Simulation summary

Within MACE-MPA-0 (machine-learned potential), an As atom occupying a Si lattice site (AsSi) (next to 3 Si and 1 Sn) in ordered Sn0.25Si0.75 (R3m) (under +3% of biaxial strain in the (0001) plane ({111} on the underlying cubic axes), 1 in 21) is found to have a substitution energy E_sub of -0.11 eV.
Within SevenNet-0 (machine-learned potential), an O atom occupying a N lattice site (ON) in La2NP (R-3m) (under +1% of biaxial strain in the (0001) plane ({111} on the underlying cubic axes), 1 in 7) is found to have a substitution energy E_sub of -3.18 eV.
Within r2SCAN+rVV10, Hf substituting for Ta (8-fold site) in Ta2Se (P4/nmm) (1 in 16) (remark: doubtful: it includes the strain energy of another functional's geometry) is found to have a substitution energy E_sub of -1.20 eV.
Nb substituting for Mo in TiMoSi4 (F222) (1 in 6) was studied in rev-vdW-DF2 (remark: doubtful: it includes the strain energy of another functional's geometry), where its substitution energy E_sub equals -0.34 eV.
Within PW91, a substitutional Sb impurity (SbSi) in Si (R-3m) (under -2.4% of biaxial strain in the (111) plane, 1 in 32) (remark: doubtful: it includes the strain energy of another functional's geometry) is found to have a substitution energy E_sub of 1.23 eV.
Within DFT-PBEsol, an Al atom occupying a Si lattice site (AlSi) in C2NbSi (P6_3mc) (1 in 8) is found to have a substitution energy E_sub of -0.05 eV.
Within DFT (LDA), a B atom occupying a Si lattice site (BSi) in ordered Ge0.875Si0.125 (R3) (1 in 4) is found to have a substitution energy E_sub of 0.65 eV.
A Ga atom occupying a Cd lattice site (GaCd) in ordered Cd0.5Hg0.5S (R3m) (1 in 7) was studied in DFT-PBE (remark: doubtful: it includes the strain energy of another functional's geometry), where its substitution energy E_sub equals 0.24 eV.
Within PET-OMAD-S (machine-learned potential), a Pb atom occupying an Ag lattice site (PbAg) in AgAs2LaZn (P3m1) (1 in 6) is found to have a substitution energy E_sub of 1.41 eV.
A C atom occupying a N lattice site (CN) (next to 6 Mo) in ordered W0.25Mo0.75N (P-3m1) (1 in 16) was studied in WC (remark: doubtful: it includes the strain energy of another functional's geometry), where its substitution energy E_sub equals 0.87 eV.
Within AM05, Sb substituting for Si in YFe2Si2 (I4/mmm) (1 in 10) (remark: doubtful: it includes the strain energy of another functional's geometry) is found to have a substitution energy E_sub of 1.38 eV.
Within DFT-PBEsol, a Ni atom occupying a Rh lattice site (NiRh) in MoRh (R-3m) (under -1% of biaxial strain in the (0001) plane ({111} on the underlying cubic axes), 1 in 16) is found to have a substitution energy E_sub of 0.43 eV.